Computed values

AlMe3 on the 2×1-reconstructed Ge(100) surface, H-terminated with one H on each dimer atom (coverage 0.78 per nm², intact) was studied in RPBE-D3//r2SCAN+rVV10 (remark: not checked against measurements), where its binding energy relative to ½ Al2Me6(g) (negative = more stable than the free dimer) equals -0.09 eV.